Task: estimate the DFT-LDA result for W2Re2S5Te3 in P3m1, No. 156.
Answer: density of states within about 0.4 eV of the Fermi level 0.353 states/eV per atom

Task: estimate the GW (G₀W₀@PBEsol) result for MgAuSb (magnesium gold antimonide) in F-43m, No. 216 (+2% biaxial strain in the (001) plane).
Answer: density of states within about 0.2 eV of the Fermi level 0.159 states/eV per atom and mean Fermi velocity 6.718 10⁵ m/s